{"formula": "4H-SiC", "sg": "P63mc", "case": "O on C's site, 4H polytype, hexagonal (h) C site, neutral, O relaxed off the site, 1e20 defects/cm³, averaged over directions", "xc": "HSE06 (partly with r2SCAN force constants) + T-matrix and Boltzmann transport", "remark": "the same calculation in r2SCAN missed its lab check; from a small supercell, whose images affect the defect strongly", "kL (T = 300 K, boundary scattering length 20 nm) [W/(m K)]": 25.1, "kL (T = 300 K, boundary scattering length 100 nm) [W/(m K)]": 51.1, "kL (T = 300 K, boundary scattering length 1000 nm) [W/(m K)]": 81.5}
{"formula": "clean (111)-oriented platinum surface", "case": "one impact of a neutral 14.3 eV Xe atom, incidence angle 45° from the surface normal, impact parameters 1.59 and 1.69 Å to two top-layer Pt atoms, slab at 0 K, depth measured from the topmost host atom, positive inward", "xc": "r2SCAN molecular dynamics", "remark": "one trajectory, not a mean", "slab KE at t = 1.3 fs [eV]": 0.00, "slab KE at t = 16.5 fs [eV]": 0.00, "slab KE at t = 30.6 fs [eV]": 0.00, "slab KE at t = 44.8 fs [eV]": 0.00, "slab KE at t = 59.1 fs [eV]": 0.01, "slab KE at t = 74 fs [eV]": 0.15}
{"formula": "bare monoclinic HfO2(-111)", "case": "etch step *Hf + *OH + HCl(g) → *Hf-Cl + H2O(g) (HCl turning OH into H2O; once the site has reacted with 1 HCl), 1.31 nm² cell", "xc": "r2SCAN+rVV10", "r(Hf-Cl) at the TS, bond formed [Å]": 2.82, "r(O-H) at the TS, bond formed [Å]": 1.60, "interatomic Cl-H distance in the activated complex (bond cleaved by the reaction) [Å]": 1.36, "O-Hf interatomic distance at the saddle point, shorter of two bonds the reaction breaks [Å]": 2.19, "O-Hf distance at the transition state, a bond that the reaction breaks, longer of two [Å]": 2.26, "ν_imag of the transition state (lower bound) [cm^-1]": 114}
{"formula": "O2 adsorbed on Rh(111) precovered with 1.9 acac per nm²", "case": "1.57 nm² cell, acac: acetylacetonate", "xc": "rev-vdW-DF2", "remark": "this method missed its lab check on clean surfaces", "adsorption energy E_ads (negative = bound) [eV]": -1.80}